Simulation summary

At the DFT-HSE06 level, a sheet of AuSb₂S₂ (space group P2₁/m) (1L) (remark: doubtful) shows a vacuum work function of 5.55 eV.
According to DFT-HSE06, AgCu₆(100) surface (space group Immm) (5.3 Å thick) has a density of states N(E) averaged over approximately E_F ± 0.2 eV of 0.287 states/eV per atom.
At the DFT-HSE06 level, a (100) film of CoZnSn (~10 Å thick, indexed on the ordered crystal's axes, outermost Co replaced by Fe) (remark: doubtful: the cells may be in different spin or electronic states, so their differences needn't come from the stated change) shows a density of states N(E) averaged over approximately E_F ± 0.2 eV of 0.276 states/eV per atom.
At the AM05 level, substitutional Al on the Si site (AlSi) in BaCaCu₂Si₂ (space group P-3m1) (substitution level 1/8) (remark: doubtful) shows a density of states N(E) averaged over approximately E_F ± 0.4 eV of 0.602 states/eV per atom.
According to HSEsol, a neutral vacancy on the Se sublattice (VSe) (next to 3 In and 3 Sb) in a sheet of InSbSe₃ (20-atom simulation cell) has an E_vac − E_CBM of 4.56 eV.
At the DFT-r2SCAN level, LaPd₈In₂(010) surface (space group P-1) (6.2 Å thick) (remark: doubtful) shows a density of states N(E) averaged over approximately E_F ± 0.2 eV of 0.334 states/eV per atom.
At the DFT-r2SCAN level, Nb₃CN₂ (space group P-62m) shows a cell parameter a of 5.173 Å, a c-axis length of 2.860 Å, a ρ of 7.985 g/cm³, a mean nearest-neighbour (NN) spacing of 2.240 Å and a minimum nearest-neighbour distance of 2.239 Å.
At the DFT-r2SCAN level, a neutral Fe-on-Co antisite (FeCo) (14-fold site) in FeCo₅Ge₃ (space group P6₃/mcm) (36-atom supercell, referenced to the pure elements) (remark: doubtful: the cells may differ in a second way, such as a distortion that only some of them made, so their differences needn't come from the stated change) shows a formation energy E_f of -1.73 eV.
According to vdW-DF-cx, Ag substituting for Ir in L12 TaIr3 (space group Pm-3m) (1 in 24) (remark: doubtful: it includes the strain energy of another functional's geometry) has a substitution energy of 2.09 eV.
According to DFT-PBEsol, substitutional Sb on the Sn site (SbSn) in Sc₆PtSn₂ (space group P31m) (substitution level 1/12) has a substitution energy of -0.50 eV.
According to rVV10, W₂Se₃Te (space group P2/m) has a lowest zone-center optical phonon frequency (negative if imaginary) of 19.54 cm⁻¹.
At the optB88-vdW level, Ba₂Ca₇(0001) surface (space group P-31m) (9.7 Å thick) shows a vacuum work function of 1.64 eV.